Simulation summary

NaRhO₂ (P6₃/mmc, hexagonal) by r2SCAN+rVV10 → formation enthalpy -1.4 eV per atom
V₃B₄ (015) (Immm, orthorhombic) by r2SCAN → vacuum work function 4.7 eV
Tl6IO12 (R-3) by r2SCAN → electrical resistivity at 300 K 21 uOhm cm
Mg₆TiO₈ (Fm3̄m, cubic) by HSE06 → calculated direct gap E_g^dir 5.59 eV, theoretical density 3.57 g/cc, formation energy ΔE_cp relative to the most competing phases 29 meV/atom
FeGa2S4 (P-3m1) by r2SCAN+rVV10 → bulk modulus B_0 43 GPa
tetragonal sodium tantalate by HSE06 → calculated direct gap E_g^dir 4.20 eV, calculated E_g (with SOC) 3.66 eV [experiment: NaTaO3 (orthorhombic, Pnma): band gap 4.1 eV (direct); NaTaO3 (perovskite, Pnma): band gap 4.0 eV (approximate)]
Nd₄Ni₃MnO₁₂ (P1̄, triclinic) by r2SCAN+U → bulk modulus B_0 173 GPa
Cu₂HgSiSeS₃ (Cm, monoclinic) by r2SCAN → bulk modulus B_0 76 GPa
Ba₅NbN₅ (Pbcm, orthorhombic) by r2SCAN → formation enthalpy -1.0 eV per atom
Bi₂Se₂S (R3̄m, rhombohedral) by r2SCAN's bands fitted to HSE06's (with spin-orbit coupling) → band gap used in the calculation (HSE06 with spin-orbit coupling) 0.20 eV
TmMn₆Ga₂Sn₄ (P6/mmm, hexagonal) by r2SCAN → formation enthalpy -0.2 eV per atom
BaTeS3 (Pnma) by AMSET without the carriers' screening of phonons (r2SCAN's bands fitted to HSE06's, with spin-orbit coupling) → fraction of electron scattering due to polar phonons in the pure crystal at 600 K 97 %, ratio of the maximum n-type power factor along the best axis to the worst-axis power factor at the same carrier concentration (AMSET, 600 K) 8.1, AMSET power factor at 600 K and optimal electron doping along the most favourable axis 5.4 μW/(cm K²), electrical conductivity at an electron concentration of 10¹⁹ cm⁻³ and 600 K (AMSET) 3 S/cm, μ_e (n = 10¹⁹ cm⁻³, 600 K, AMSET) 2 cm2/V·s
PaZr (Pmmn, orthorhombic) by Ziman's formula (on r2SCAN's electron-phonon coupling, with PBEsol's spin-orbit correction) → temperature coefficient of the phonon-limited resistivity at 300 K (r2SCAN, with any spin-orbit correction) 0.348 % per K
diamond cubic silicon, temperature: 600 by r2SCAN → κ_L along c at 600 K (r2SCAN-BTE) 67.38 W m-1 K-1
indium monoselenide (I4/mmm, tetragonal) by HSE06 → calculated direct gap E_g^dir 1.38 eV [experiment: InSe (hexagonal layered): smallest direct gap 1.4 eV]
Zn₃BeS₄ (I4̄2m, tetragonal) by B3LYP → net magnetization 0.0 Bohr magnetons per atom